Calculated properties

Crystal & Space group & System & Method & Result \\
\hline
Sc2MnNi20C6 & Fm-3m & - & PBE & calculated E_CBM − E_VBM over the mesh k-points only (may exceed the true E_g, taken as 0 if below 0.1 eV) 0.00 eV \\
K2ClBr & R-3m & -3% biaxial strain in the (0001) plane, other dimensions held & vdW-DF2 & strain energy per atom 8.589 meV/atom; avg. in-plane stress (+ = tension) -1.411 GPa \\